Simulation summary

## GaPt₂Re (Fm3̄m)
PBEsol results
lowest optical phonon at the zone centre (negative if imaginary): 61.17 cm⁻¹

## manganese(II) orthosilicate (Mn₂SiO₄) (I4̄2m)
PET-OMat-S (machine-learned potential) results
remark: not the ground state
lowest optical phonon at the zone centre (negative if imaginary): 146.9 cm⁻¹

## CuW₂ (Fm3̄m)
PET-OMat-S (machine-learned potential) results
lowest optical phonon at the zone centre (negative if imaginary): 113.9 cm⁻¹

## Mg₅Se₂Te₃ (C2/m), under +2.25% shear between [100] and [010]
PBE results
lowest optical phonon at the zone centre (negative if imaginary): 39.70 cm⁻¹

## GeMnNiPt (F4̄3m)
PBEsol results
lowest optical phonon at the zone centre (negative if imaginary): 68.44 cm⁻¹

## HfSnO4 (Cmmm), -1% uniaxial strain along [010]
PET-MAD-S 1.6 (machine-learned potential) results
lowest optical phonon at the zone centre (negative if imaginary): 116.0 cm⁻¹

## 3R-MoSSe (R3m), -3% biaxial strain in the (0001) plane
r²SCAN+D3(BJ) results
lowest optical phonon at the zone centre (negative if imaginary): 213.6 cm⁻¹

## CoFe₂Mn₂Ni₃ (P4mm)
PET-OMat-S (machine-learned potential) results
lowest optical phonon at the zone centre (negative if imaginary): 84.51 cm⁻¹